Computed values

## μ-Nb6Fe7
r²SCAN results
elongation of the equilibrium shape: 1
flatness of the equilibrium shape: 1
share of the equilibrium shape on its main form of face: 29 %
mean surface energy of the equilibrium shape: 2.67 J/m²
formation energy of a 5 nm particle: 0.263 eV per atom
sphericity of the equilibrium shape: 0.98

## SrLaNi8B2 (11-22) (space group P6/mmm), spin-restricted
GGA-PBEsol results
work function: 3.62 eV